crystal & case & functional & remark & oxygen K-edge absorption threshold shift ΔE relative to the same atom in the absence of the defect [eV] & ΔE_centroid (O K-edge XAS, relative to the same atom without the defect) [eV] \\
\hline
amorphous phase of InGaZnO4 (3 K/ps quench) & O atom (neighbours Zn at 1.84 Å (which has 4 O), Ga at 1.88 Å (5 O), In at 2.14 Å (6 O); 2.32 Å from the defect) at an O vacancy (charge 0; the missing O was bonded to 1 In, 1 Ga and 2 Zn; nearest metals Ga at 1.6 Å, Zn at 1.9 Å, Zn at 2.5 Å, In at 2.5 Å and Ga at 3.5 Å) & r2SCAN with half a core hole & such values missed their lab check; a learned potential made the glass & -1.02 & -0.64 \\